| Crystal | System | Theory | Remark | Solution energy at the most stable site (per atom, from triplet O2 gas) [eV] |
|---|---|---|---|---|
| additional O atom in a-Ta<sub>36</sub>Si<sub>14</sub>N<sub>50</sub> | in one cell, at the most stable site, with nearby atoms Si 1.66, Ta 2.09, Ta 2.40 Å away, without zero-point energy | r2SCAN meta-GGA | not checked against measurements; a most stable site has a host atom moved to another place, and a lower one may have been missed; a learned potential made the glass | -4.14 |